First-principles data

Q: What does PET-MAD-S 1.6 (machine-learned potential) give for monoclinic HgNaTe (space group C2/m) (remark: doubtful: it relaxed to a cell whose proportions differ from the given one's by over 8%; without LO-TO splitting)?
A: The top zone-centre optical mode is 199 1/cm.